N2 adsorbed on GaN(0001) with OH on 3/4 of the top Ga atoms and H2O on the remaining 1/4, not dissociated, surface concentration 0.95E14 cm-2
functional: r2SCAN+rVV10
remark: the slab has an unscreened polarization field; the surface is metastable, as it has a lower form
deformation energy of the surface: 0.01 eV
deformation energy of the adsorbate: 0.00 eV
interaction energy of the deformed adsorbate and surface: -0.14 eV
nonlocal dispersion term of the adsorption energy: -0.08 eV
zero-point energy change on adsorption: 0.02 eV
highest harmonic wavenumber of the adsorbate: 2428 cm-1